According to DFT (r2SCAN), La4ScMg (P4/mmm) has a reflectance (450 nm) of 66 %, a reflectance (550 nm) of 65 %, a reflectance (633 nm) of 65 % and a reflectance (650 nm) of 65 %.
According to DFT (r2SCAN), hexagonal ScMg$_{2}$Zn$_{6}$ (P6/mmm, No. 191) has a reflectance (450 nm) of 63 %, a reflectance (550 nm) of 70 %, a reflectance (633 nm) of 76 % and a reflectance (650 nm) of 76 %.
At the DFT (r2SCAN) level, tetragonal Rh$_{5}$IrZn$_{4}$ (P4/mmm, No. 123) shows a reflectance (450 nm) of 59 %, a reflectance (550 nm) of 61 %, a reflectance (633 nm) of 65 % and a reflectance (650 nm) of 66 %.
According to DFT (r2SCAN), tetragonal YMg$_{4}$Pd$_{15}$ (P4/mmm, No. 123) has a reflectance (450 nm) of 58 %, a reflectance (550 nm) of 53 %, a reflectance (633 nm) of 54 % and a reflectance (650 nm) of 54 %.
At the DFT (r2SCAN) level, tetragonal V$_{2}$NiRh$_{5}$ (I4/mmm, No. 139) shows a reflectance (450 nm) of 74 %, a reflectance (550 nm) of 75 %, a reflectance (633 nm) of 74 % and a reflectance (650 nm) of 73 %.
At the DFT (r2SCAN) level, orthorhombic ordered MgGa$_{2.5}$Al$_{0.5}$ (Pbam, No. 55) shows a reflectance (450 nm) of 86 %, a reflectance (550 nm) of 87 %, a reflectance (633 nm) of 89 % and a reflectance (650 nm) of 89 %.
According to DFT (r2SCAN), La3Mg4Pt4 (Immm) has a reflectance (450 nm) of 45 %, a reflectance (550 nm) of 51 %, a reflectance (633 nm) of 60 % and a reflectance (650 nm) of 61 %.
At the DFT (r2SCAN) level, hexagonal YPt$_{2}$Ga (P6$_{3}$/mmc, No. 194) shows a reflectance (450 nm) of 46 %, a reflectance (550 nm) of 47 %, a reflectance (633 nm) of 55 % and a reflectance (650 nm) of 56 %.
At the DFT (r2SCAN) level, rhombohedral BaPt$_{2}$In (R-3m, No. 166) shows a reflectance (450 nm) of 39 %, a reflectance (550 nm) of 52 %, a reflectance (633 nm) of 51 % and a reflectance (650 nm) of 52 %.
At the DFT (r2SCAN) level, cubic CrFeAl$_{2}$ (Fm-3m, No. 225) shows a reflectance (450 nm) of 43 %, a reflectance (550 nm) of 42 %, a reflectance (633 nm) of 39 % and a reflectance (650 nm) of 40 %.
At the DFT (r2SCAN) level, orthorhombic Y$_{3}$Rh$_{4}$In$_{4}$ (Immm, No. 71) shows a reflectance (450 nm) of 56 %, a reflectance (550 nm) of 61 %, a reflectance (633 nm) of 59 % and a reflectance (650 nm) of 58 %.
According to r2SCAN+U, tetragonal RbCr$_{4}$O$_{8}$ (I4/m, No. 87) has a reflectance (450 nm) of 14 %, a reflectance (550 nm) of 12 %, a reflectance (633 nm) of 7 % and a reflectance (650 nm) of 7 %.
At the DFT (r2SCAN) level, CuPt₃B (C2/m, #12) shows a reflectance (450 nm) of 48 %, a reflectance (550 nm) of 59 %, a reflectance (633 nm) of 63 % and a reflectance (650 nm) of 64 %.
At the DFT (r2SCAN) level, tetragonal NdMgSn (I4/mmm, No. 139) shows a reflectance (450 nm) of 43 %, a reflectance (550 nm) of 44 %, a reflectance (633 nm) of 44 % and a reflectance (650 nm) of 44 %.
At the r2SCAN+rVV10 level, monoclinic AuRhTe$_{4}$ (P2/m, No. 10) shows a reflectance (450 nm) of 53 %, a reflectance (550 nm) of 58 %, a reflectance (633 nm) of 56 % and a reflectance (650 nm) of 55 %.
At the DFT (r2SCAN) level, cubic Au$_{4}$GeBi (F-43m, No. 216) shows a reflectance (450 nm) of 56 %, a reflectance (550 nm) of 53 %, a reflectance (633 nm) of 55 % and a reflectance (650 nm) of 56 %.